DFT results

rhombohedral Bi₃SbSe₆(0001) (space group R-3m, #166); RPBE; hydrogen adsorption energy calculated with the RPBE functional 1.17 eV
CsCl-type CoFe(1 1 0); RPBE; hydrogen adsorption energy calculated with the RPBE functional -0.47 eV
SmIrIn2 (space group Cmcm), (010) surface; RPBE; hydrogen adsorption energy calculated with the RPBE functional -0.17 eV; sulfur adsorption energy calculated with the RPBE functional -1.93 eV; RPBE adsorption energy of H relative to that of S 1.76 eV
tetragonal CoLaGeN(0 0 1) (space group P4/nmm, #129); RPBE; hydrogen adsorption energy calculated with the RPBE functional -0.21 eV
Pd4AlSi (space group Pmc21), slab: large; RPBE (remark: −0.04 eV on another face); hydrogen adsorption energy calculated with the RPBE functional -0.40 eV
rhombohedral La₂CCl(0001) (space group R-3m, #166); RPBE; hydrogen adsorption energy calculated with the RPBE functional -0.61 eV; nitrogen adsorption energy calculated with the RPBE functional -1.14 eV; RPBE adsorption energy of H relative to that of N 0.527 eV
orthorhombic Ru₂RaGe₂(1 1 1) (space group Fddd, #70); RPBE; hydrogen adsorption energy calculated with the RPBE functional -0.783 eV; *CO adsorption energy ΔE from RPBE -2.30 eV; ΔE_H* − ΔE_CO* from RPBE 1.52 eV
tetragonal Sn₄Rh(0 0 1) (space group I4₁/acd, #142); RPBE; hydrogen adsorption energy calculated with the RPBE functional 0.40 eV; *CO adsorption energy ΔE from RPBE -0.003 eV; ΔE_H* − ΔE_CO* from RPBE 0.40 eV
Ti4ZnGa3 (space group Fmmm); RPBE (remark: −0.80 eV and −0.85 eV on other faces); hydrogen adsorption energy calculated with the RPBE functional -0.36 eV
TiW7 (space group Im-3m), (110) surface, slab: large; RPBE; hydrogen adsorption energy calculated with the RPBE functional -0.81 eV; *OH adsorption energy ΔE from RPBE -1.274 eV; ΔE_H* − ΔE_OH* from RPBE 0.47 eV
orthorhombic Ga₃Pt₄Y₂(0 1 0) (space group Cmce, #64); RPBE; hydrogen adsorption energy calculated with the RPBE functional -0.36 eV
η-Hf3N2 (space group R-3m), (0001) surface, slab: large; RPBE; hydrogen adsorption energy calculated with the RPBE functional -1.192 eV
CaCu5-type Fe₅Y(10-10) (space group P6/mmm, #191); RPBE; hydrogen adsorption energy calculated with the RPBE functional -0.74 eV; nitrogen adsorption energy calculated with the RPBE functional -1.52 eV; RPBE adsorption energy of H relative to that of N 0.78 eV
rhombohedral Be₁₇Hf₂(0001) (space group R-3m, #166); RPBE; hydrogen adsorption energy calculated with the RPBE functional -0.75 eV; sulfur adsorption energy calculated with the RPBE functional -3.16 eV; RPBE adsorption energy of H relative to that of S 2.41 eV
monoclinic Ga₅Pd₁₃(1 1 -2) (space group C2/m, #12); RPBE; hydrogen adsorption energy calculated with the RPBE functional -0.36 eV; sulfur adsorption energy calculated with the RPBE functional -1.162 eV; RPBE adsorption energy of H relative to that of S 0.80 eV
cubic Nb₃Ta(1 1 0) (space group Fm-3m, #225); RPBE; hydrogen adsorption energy calculated with the RPBE functional -0.84 eV; *OH adsorption energy ΔE from RPBE -1.564 eV; ΔE_H* − ΔE_OH* from RPBE 0.73 eV